Simulation summary

Task: estimate the HSE result for a complex of Cd at the Ga position and Mn at the Ga position in GaN (most stable geometry for each charge state) (remark: not checked against measurements).
Answer: ε(+1/0) − E_VBM at ΔV/V = -1.5% (hydrostatic) 0.904 eV, ε(+1/0) − E_VBM at ΔV/V = +1.5% (hydrostatic) 0.871 eV, thermodynamic transition level ε(+1/0) relative to the valence band maximum under -2% biaxial strain in the (001) plane 0.947 eV, thermodynamic transition level ε(+1/0) relative to the valence band maximum under +2% biaxial strain in the (001) plane 0.698 eV, defect level E(+1/0) − Ev in the most stable orientation, uniaxially stressed along [100] to -1% strain 0.830 eV and defect level E(+1/0) − Ev in the most stable orientation, uniaxially stressed along [100] to +1% strain 0.805 eV

Task: estimate the transition-state theory on RPBE with r2SCAN+rVV10's prefactor result for a single Cr adatom on the Al(110) surface (remark: the same calculation in r2SCAN+rVV10 missed its lab check on barriers; the adatom is metastable, as it's lower once it enters or rearranges the surface; the prefactor is assumed, and may be tenfold off).
Answer: rate constant kex(25 °C) per path for exchange with a surface atom 9.9e+07 s⁻¹, rate constant kex(100 °C) per path for exchange with a surface atom 8e+08 s⁻¹, rate constant kex(250 °C) per path for exchange with a surface atom 8.8e+09 s⁻¹ and rate constant kex(400 °C) per path for exchange with a surface atom 3.3e+10 s⁻¹

Q: What does GGA-PBEsol give for Sb 2-atom cluster supported on TiN(111) with a complete F layer occupying the next layer of N sites (lowest total energy among the structures sampled, no cluster-surface reaction) (remark: the same calculation in r2SCAN+rVV10 missed its lab check; an idealized termination)?
A: The per-atom atomisation energy of the adsorbed cluster into gas-phase atoms, leaving the clean slab is 1.77 eV.

Q: What does HSE06 ΔSCF on r2SCAN geometries give for an O atom (neighbours Ga at 1.80 Å (which has 4 O), Zn at 1.89 Å (4 O), In at 2.19 Å (6 O); 3.69 Å from the defect) at interstitial H (charge -1; as H on metal; nearest metals Zn at 1.7 Å, In at 1.8 Å, Ga at 2.8 Å, Ga at 2.9 Å and Ga at 3.4 Å) in amorphous multicomponent oxide with In, Ga and Zn cations in a mole ratio of 1:4:1 (remark: not checked against measurements; a learned potential made the glass; usually not the lowest form at this charge; without the cell's charged background, about 0.2 eV higher per unit of positive charge)?
A: The O 1s core-level binding energy shift relative to the O average in the defect-free film is -0.71 eV.

Q: What does r2SCAN+rVV10 give for a slab model of the orthorhombic Pca21 Hf₀.₅Zr₀.₅O₂ (001) surface (free-standing, 4 cation layers) (spontaneous polarization along c, Hf/Zr/Hf/Zr plane sequence, top and bottom surfaces each with 2 H₂O added per 26 Å²) (remark: this method missed its lab check; includes the effect of the field from its faces' net charge; it may have no barrier to the lower form; rough, as the bare film leaves this phase; only metastable)?
A: The binding energy per adsorbed H₂O relative to the pristine film (negative for favorable binding) is -1.451 eV.

Task: estimate the HSE06 on r2SCAN+rVV10 geometries result for (Ca, Si)-codoped w-GaN with Ca on 8.33% and Si on 8.33% of cation sites ((0001) film, +2% biaxial strain, Ga₄₀Ca₄Si₄N₄₈ SQS cell, homogeneous polarization switching via the h-BN-like structure).
Answer: calculated energy gap (at the transition state) 2.73 eV

Q: What does r2SCAN on PBEsol geometries give for F interstitial at the 1/2⟨111⟩ 71° mixed dislocation in Ta [Im3̄m, #229] (1/2⟨111⟩(110) slip system, dislocation line along ⟨111⟩, one defect every 8.5 Å along the dislocation) (remark: this method missed its lab check)?
A: The Eb to the dislocation, positive if attractive is 0.71 eV.

Task: estimate the DFT-LDA result for (Zn, Hf)-codoped w-Al₀.₆₇Sc₀.₃₃N with Zn on 2.08% and Hf on 2.08% of cation sites (zero stress, single Al₃₀Sc₁₆HfZnN₄₈ SQS, homogeneous polarization switching via the nonpolar h-BN-like phase) (remark: not checked against measurements).
Answer: transition-state energy for polarization switching, relative to the initial polar state 37.7 meV per formula unit, E_reversed − E_initial (dopants fixed in place) 5.9 meV per formula unit and Ps = ΔP/2 along the c axis 104.8 μC/cm2

Task: estimate the HSE06 at r2SCAN's lattice result for interstitial Al in α-Al2O3 [R-3c] (charge +3, S6 symmetry, atom: the defect's Al, with 6 O and 2 Al as neighbours).
Answer: highest local vibrational mode (LVM) frequency with only this atom allowed to move 648 1/cm

Task: estimate the DD-PBE0 result for interstitial N₂ in amorphous In-Ga-O (In:Ga = 1:5) (mean over sites next to voids) (remark: a learned potential made the glass; not checked against measurements; a lower hop is often missed; one hop doesn't show how mobile it is).
Answer: barrier height of the easiest single hop of N₂ to a new site, charge state 0 2.01 eV

Task: estimate the optB88-vdW on rev-vdW-DF2 geometries result for an ordered monolayer of the carboxylic acid C7H6O2 (R-COOH → RCOO* + H*, R = phenyl, H* on a surface anion) on bare tetragonal SrTiO3(001), SrO-ended (coverage 4.95 molecules nm⁻², 3 per surface cell) (remark: not checked against measurements).
Answer: reaction energy per molecule relative to the uncoated surface and gas-phase molecules (negative = favorable) -2.53 eV

Q: What does r²SCAN give for an O atom (bonded to 2 Ga and 1 Zn; 3.52 Å from the defect) at an O vacancy holding one H (charge -1; as H on metal; the missing O was bonded to 2 Ga and 2 Zn; nearest metals Zn at 1.6 Å, Ga at 1.8 Å, Ga at 2.1 Å, Zn at 2.2 Å and Ga at 3.2 Å) in amorphous GaZnO_x (Ga/Zn = 5/1) (remark: not checked against measurements; a learned potential made the glass; metals trap two of the electrons; without the cell's charged background, about 0.2 eV higher per unit of positive charge; with the core hole its sign may differ)?
A: The initial-state oxygen 1s core-electron binding energy minus its mean value in the film without defects is -0.78 eV and the ΔEB(O 1s, initial state) with respect to the same site in the defect-free cell is 0.11 eV.

Q: What does HSE give for F occupying the oxygen site in amorphous 3:1:1 In-Ga-Zn oxide (O site, originally CN = 4 with r(Zn–O) = 2.00, 2.06 Å and r(In–O) = 2.12, 2.21 Å) (remark: a learned potential made the glass; not checked against measurements; one site in one model)?
A: The Fermi level, counted upwards from the conduction band minimum, at which the ion takes two electrons and parts into a neutral O vacancy and a distant ion (charge +1) is 0.90 eV.

Task: estimate the B3LYP-D4/C-PCM result for TS2 (aqueous Ge–Si cleavage by NH₂O⁻, GeH₃-SiH₃ cluster model of SiGe) (3 further explicit waters, etchant at 1 mol/L, direct path with no adduct; at this point: H transfer).
Answer: length of the Ge–Si bond to the leaving group 3.826 Å and imaginary frequency magnitude 1373 1/cm

Q: What does r²SCAN give for an O atom (bonded to 2 In and 2 Zn; to 4 Zn without the defect; 1.55 Å from the defect) at an O vacancy with one H 4.2 Å away (charge +1; as H on metal; the missing O was bonded to 3 In and 1 Zn; the metals nearest to the vacant site are In at 2.0 Å, In at 2.3 Å, In at 2.5 Å, Zn at 2.6 Å and Zn at 2.6 Å) in amorphous InZnO_x (In/Zn = 1/1) (remark: not checked against measurements; a learned potential made the glass; without the cell's charged background, about 0.2 eV higher per unit of positive charge; with the core hole its sign may differ)?
A: The initial-state oxygen 1s core-electron binding energy minus its mean value in the film without defects is 0.03 eV and the ΔEB(O 1s, initial state) with respect to the same site in the defect-free cell is 0.11 eV.

Q: What does r2SCAN+rVV10 on r2SCAN geometries give for one impact of a neutral 25 eV H atom on Cl-passivated 2×1 Si(100) surface with each dimer atom capped by a single Cl (θ = 0°, impact point 0.1 Å from the uppermost Si atom, impact parameter 0.75 Å to an Cl at +1.9 Å and 0.10 Å to an Si at 0 Å relative to the top, Ts = 0 K, at the instant of maximum projectile force) (remark: not checked against measurements; one trajectory, not a mean)?
A: The potential energy relative to the slab at rest and the projectile at infinity is 14.43 eV.

Task: estimate the ωB97X-D3(BJ) result for the initial complex of RhF₆ with TiCl₄ on the gas-phase ligand-exchange pathway to RhClF₅ + TiCl₃F (quartet electronic state).
Answer: Ti-F bond distance (bond that forms during the reaction) 1.97 Å and Mayer bond order of the new Ti–F bond made by the reaction 0.44

Task: estimate the HSE result for Au at the Zr position in baddeleyite (ZrO₂) (charge +2, spin 1/2, about C1 symmetry, nucleus: Au with 6 O at 1.96 to 2.07 Å, part of the defect, 2.89 Å from the atom with the most spin).
Answer: net spin within the atom's Voronoi cell -0.003 electrons, s-orbital spin population in the atom's PAW sphere -0.001 electrons, Np↑ − Np↓ in the atom's PAW sphere -0.002 electrons and d-orbital spin population in the atom's PAW sphere -0.002 electrons

Q: What does r2SCAN-D4/SMD//B3LYP-D4 with no outer waters give for the solution-phase equilibrium C₅H₁₀NO₂S⁻ + [Zn(H₂O)₆]²⁺ ⇌ [Zn(C₅H₁₀NO₂S)(H₂O)₃]⁺ + 3 H₂O (solvent: water) (ligand, in any protonation state: L-methioninate) (remark: the same calculation in ωB97M-V/SMD missed its lab check; the method's mean absolute error on like measurements is 10.1 log units)?
A: The base-10 logarithm of the binding constant K at 25 °C is 14.4.

Task: estimate the PBEsol ΔSCF on r2SCAN+rVV10 geometries result for an O atom (bonded to C) of intact adsorbed CO2 on a-HfO₂ with F coverage of 6.7 nm⁻² (adsorbed at an areal density of 0.84/nm²) (remark: its lab check passed, but had no case like this; one small patch, and a learned potential made the glass; the surface is metastable, as it has a lower form; a bond of the surface opens; less sure, as electrons probably drifted into a level that the hole pulls down).
Answer: binding energy Eb of the oxygen 1s level with respect to the vacuum level of the surface without adsorbates (calibrated to one measured line) 541.15 eV and O 1s BE shift from the substrate signal 5.38 eV

Q: What does ωB97M-V//ωB97X-D3(BJ) give for the gas-phase reaction Mo(MeCp)(CO)(NO) + Si(OH)(OSiH3)3 → MoH(OSi(OSiH3)3)(MeCp)(CO)(NO) (second reactant: a molecular model of a lone silanol; surface modeled: silica) (remark: not checked against measurements; the path may end in a higher isomer of the product)?
A: The ΔH of reaction at 298 K is -126.0 kJ mol⁻¹, the ΔG_rxn (100 °C, 1 bar) is -40.5 kJ mol⁻¹, the ΔG_rxn (200 °C, 1 bar) is -17.1 kJ mol⁻¹, the ΔG_rxn (300 °C, 1 bar) is 6.2 kJ mol⁻¹ and the ΔG_rxn (400 °C, 1 bar) is 29.4 kJ mol⁻¹.

Q: What does ωB97M-V//ωB97X-D3(BJ) give for the gas-phase ion-pair formation e⁻ + Fe(CO)3(thf) → Fe(CO)2(thf)⁻ + CO⁺ + e⁻ (thf: tetrahydrofuran) (remark: not checked against measurements; a ground state's spin is unsure; spin-contaminated)?
A: The thermodynamic energy threshold E_thr at 0 K is 15.34 eV.

Task: estimate the LC-ωPBE-D3(BJ)/SMD//B3LYP-D4 result for the aqueous oxidation of the Si-Si bond of SiH2(OH)-SiH3 (a cluster model of silicon) by H2SO5 (3 further explicit waters, etchant at 1 mol/L, its parts already together, multistep oxidation) (remark: this method missed its lab check).
Answer: ΔG of the reactant complex vs. separated reactants (25 °C) 15.4 kJ mol⁻¹, G(TS1) − G(separated reactants) for Si–O bond formation with H transfer at 25 °C 61.7 kJ mol⁻¹, ΔG of the adduct intermediate with respect to the separate reactants at 25 °C 46.4 kJ mol⁻¹, relative Gibbs energy of TS2 at 25 °C (forming Si–O, breaking Si–Si and O–O, 2 H transfers, separated reactants = 0) 103.7 kJ mol⁻¹ and Gibbs free energy of the product complex relative to the separated reactants at 25 °C -517.2 kJ mol⁻¹

Q: What does RPBE at r2SCAN's lattice give for the N self-interstitial in AlN (charge 0, Cs symmetry, local vibrational mode: the only one, mainly a stretch of N-N)?
A: The wave number within the harmonic approximation is 1216 1/cm.

Task: estimate the r2SCAN ΔSCF on HSE06 geometries result for a Hf atom (bonded to 6 O at 2.06 to 2.30 Å and 1 Hf at 3.82 Å; 2.0 Å from the defect's centre; 2.2 Å into the amorphous HfO2 from the SiO2/HfO2 interface nearest the channel's upper face) at an O vacancy (charge 0; 1.1 Å into the amorphous HfO2 from the SiO2/HfO2 interface nearest the channel's upper face) in a stack of HfO₂ on Si(001) with an interfacial SiO₂ layer (remark: atoms' shifts narrowly missed their lab check; one small model of the interface; without the defect, a final state kept from drawing electrons into an empty level; a final state kept from drawing electrons into an empty level; the frozen core made Hf's shifts 21% too large in test molecules).
Answer: ΔBE (Hf 4f, same atom, with defect minus without) -0.52 eV

Task: estimate the G0W0@ωB97X-D3(BJ)//ωB97X-D3(BJ) result for gaseous AlMe2(SiCl3) (name: dimethyl(trichlorosilyl)aluminium).
Answer: electron binding energy of occupied level 1, numbered downward from the highest with degenerate levels taken together 9.8 eV

Task: estimate the LAK with a full core hole on r2SCAN geometries result for an O atom (neighbours In at 2.06 Å (which has 5 O), In at 2.07 Å (6 O), In at 2.11 Å (6 O)) in amorphous multicomponent oxide with In, Ga and Zn cations in a mole ratio of 5:1:6 (pristine structure from quench run 6, 1 eV line broadening, absolute energy scale set by the measured peak of ZnO) (remark: such values missed their lab check; a learned potential made the glass).
Answer: onset energy of the oxygen K-edge NEXAFS spectrum at the 0.25 Mb level 531.30 eV, normalized first moment of the O K-edge XAS spectrum over 528–548 eV 538.47 eV, location of the 1st of 3 maxima in the O K-edge absorption cross-section 532.6 eV, O K-edge absorption peak energy (2nd of 3 peaks) 537.4 eV and O K-edge absorption peak energy (3rd of 3 peaks) 545.2 eV

Q: What does HSE06 on r2SCAN geometries give for an O atom (bonded to 1 In and 3 Zn; 3.44 Å from the defect) at an O vacancy (charge +2; the missing O was bonded to 3 In and 1 Zn; nearest metals In at 2.2 Å, Zn at 2.4 Å, In at 2.4 Å, In at 2.5 Å and Zn at 2.8 Å) in amorphous In-Ga-Zn oxide (In:Ga:Zn = 2:1:3) (remark: such values missed their lab check; a learned potential made the glass)?
A: The ¹⁷O quadrupole coupling constant (C_Q) is 2.25 MHz.

Task: estimate the TASK result for P replacing In near the interface between pseudomorphic In₀.₅Ga₀.₅As and the InP(001) substrate (depth 3.8 Å in InP from interface 1, 4 P nearest neighbours) (remark: one site in one model; shallow levels aren't counted).
Answer: equilibrium trap charge state with the Fermi level at Ev of In₀.₅Ga₀.₅As 2 e and most stable defect charge when the Fermi energy is at the bottom of the In₀.₅Ga₀.₅As conduction band 0.00 e

Q: What does optB88-vdW//rev-vdW-DF2 give for the reaction Si3H8* → SiH3SiH2* + SiH3* on Ni/Si-terminated NiSi(111) precovered with 1.9 Me-amd per nm² (1.54 nm² cell, Me-amd: N,N'-dimethylacetamidinate) (remark: not checked against measurements; the layer rearranges into a higher form than its reference, and a lower one may exist; an adsorbed state may be short-lived; it may split as it lands; the search may have missed a lower arrangement of the layer)?
A: The surface reaction energy ΔE, each adsorbate in its own cell is -1.20 eV.

Q: What does PBE0-D3(BJ) on r2SCAN+rVV10 geometries give for the reaction Si-OH + CH3OH → Si-OCH3 + H2O of one molecule with one Si-OH bond in amorphous SiO₂ with one OH group per six Si atoms (Si₃₆O₇₅H₆ model) (for cleavage of one 1.62 Å bond chosen for its low final-state energy, with attack on Si bound to 4 O and the leaving-group O joining 1 H and 1 Si at 115°) (remark: barely checked against measurements; the glass is a bond-switching model; probably about 0.2 eV too low, to judge by coupled cluster on molecules)?
A: The energy of the activated complex relative to the free gas and the bare glass is 1.09 eV and the reaction barrier measured from the molecule's most stable state beside the bond is 1.72 eV.

Task: estimate the r²SCAN result for a Zn atom (bonded to 3 O and 1 H; to 4 O without the defect; 1.78 Å from the defect) at an O vacancy holding one H (charge -1; as H on metal; the missing O was bonded to 4 Zn; nearest metals Zn at 1.9 Å, Zn at 1.9 Å, Zn at 2.0 Å, Zn at 2.5 Å and In at 3.0 Å) in amorphous In-Zn oxide (In:Zn = 1:5) (remark: such values missed their lab check; a learned potential made the glass; it may ionize in a larger cell; metals trap two of the electrons, and in HSE06 such forms are almost never as stable as charge +1).
Answer: ⁶⁷Zn quadrupolar coupling constant C_Q 23.0 MHz and EFG tensor asymmetry 0.24